* orthorhombic AgBiGeTe$_{3}$ (space group Imm2, orthorhombic): r²SCAN+rVV10 formation energy -0.10 eV per atom
* tetragonal Sr-Mg-Rh compound SrMgRh (space group I4/mmm, tetragonal): r²SCAN real part of the dielectric constant at a wavelength of 633 nm -4.5, absorptive part ε$_{2}$ of the complex permittivity for 633 nm light 12
* Rb2AgAlSb2 (space group Ibam): r²SCAN+rVV10 electric field gradient (EFG) V$_{zz}$ at rubidium nuclei -0.94 ×10²¹ V/m², (V$_{xx}$ − V$_{yy}$)/V$_{zz}$ at the Rb site 0.31, magnitude of e²qQ/h at the Rb site 3.04 MHz, Rb NQR frequency ν$_{NQR}$ (highest line) 1.54 MHz, electric field gradient (EFG) V$_{zz}$ at silver nuclei 2.64 ×10²¹ V/m², (V$_{xx}$ − V$_{yy}$)/V$_{zz}$ at the Ag site 0.06
* tetragonal Sr-Ni-Pt-Ga compound Sr$_{2}$NiPt$_{3}$Ga$_{4}$ (space group P-4m2, tetragonal): r²SCAN spectral width of the hyperbolic regime 0.00 eV, mean imaginary dielectric constant ε₂ due to interband transitions at wavelengths of 800 to 2500 nm 42
* trigonal Ba$_{3}$CdGe$_{2}$O$_{8}$ (space group P-3m1, trigonal): HSE calculated smallest direct gap 5.04 eV, calculated SOC-corrected band gap 4.85 eV
* UY2Cs2Se6 (space group C2/m): HSE calculated smallest direct gap 2.72 eV
* tetragonal Ag$_{2}$ZnGeTe$_{4}$ (space group I-42m, tetragonal): r²SCAN+rVV10 G-modulus 15.3 GPa, Young's modulus 41.6 GPa, Poisson's ratio ν 0.36, density ρ 5.97 g/cm³, bulk modulus 48.4 GPa, A^U 0.78
* hexagonal radium copper arsenide RaCuAs (space group P6$_{3}$/mmc, hexagonal): HSE calculated band gap E$_{g}$ 0.15 eV
* orthorhombic Ba-Mg-Ag compound Ba$_{12}$MgAg$_{5}$ (space group Immm, orthorhombic): r²SCAN cell volume per atom 45.3 Å3/atom
* monoclinic MgGa$_{2}$GeO$_{6}$ (space group C2/c, monoclinic): r²SCAN electric field gradient (EFG) V$_{zz}$ at magnesium nuclei -1.78 ×10²¹ V/m², (V$_{xx}$ − V$_{yy}$)/V$_{zz}$ at the Mg site 0.66, magnitude of e²qQ/h at the Mg site 8.54 MHz, Mg NQR frequency ν$_{NQR}$ (highest line) 2.39 MHz, electric field gradient (EFG) V$_{zz}$ at gallium nuclei -5.77 ×10²¹ V/m², (V$_{xx}$ − V$_{yy}$)/V$_{zz}$ at the Ga site 0.75
* Ba2Zn3Ga (space group Fmmm): r²SCAN cell volume per atom 28.7 Å3/atom
* MnB (space group Cmcm): r²SCAN stiffness coefficient c$_{11}$ 439 GPa, stiffness coefficient c$_{12}$ 127 GPa, stiffness coefficient c$_{13}$ 158 GPa, stiffness coefficient c$_{22}$ 493 GPa, stiffness coefficient c$_{23}$ 126 GPa, stiffness coefficient c$_{33}$ 536 GPa